| Compound | Space group | Case | Theory | Remark | Conduction band minimum below the vacuum level [eV] | experiment |
|---|---|---|---|---|---|---|
| cadmium sulfide | P6_3/mmc, no. 194 | (11-20) surface plane, slab thickness = 11.5 Å | HSE06@PBE | - | 4.56 | CdS (P63mc): electron affinity 4.5 eV (n-type) |
| BeZnO2 | I-42d | (110) surface, 4.6 Å film | DFT-PBE | - | 3.52 | - |
| Ga5As4Sb | Cm, no. 8 | (010) surface plane, slab thickness = 6.2 Å | DFT-r2SCAN | - | 4.65 | - |
| ScYCl6 | R3, no. 146 | two-dimensional crystal, thickness of 2 layers | PBE+D3(BJ) | doubtful: the reference from which the result counts may be unsound | 4.11 | - |